First-principles data

AgCuIn4 (I422), +3% uniaxial strain along [001] by PET-MAD-S 1.6 (machine-learned potential) -> lowest q = 0 optical phonon frequency ν_opt (minus sign if imaginary) 51.66 cm^-1